First-principles data

* cubic xenon (Xe) in Im-3m: SCAN+rVV10 energy relative to fcc 10.56 meV per atom